Computed values

formula  space group  method  net magnetization [μ_B/atom]
Np2 Rb1 Rh1 S4  Cmcm  r2SCAN meta-GGA  0.9